Simulation summary

compound	space group	case	theory	remark	calculated minimum direct band gap [eV]
GeSn2S2Se4	P3m1	-	LDA	doubtful: the gap is so narrow that the bands may be crossed or inverted	0.471
scandium indium aluminum nitride (ScIn2AlN4)	R-3m	+3.6% isotropic strain within the (0001) plane	vdW-DF-cx	-	1.347
CdZn2In2O6	R3m	-	r²SCANh	-	1.765
LiYPdPb	F-43m	on the lattice of LiYPdSn	GW (G0W0 from r²SCAN)	-	1.057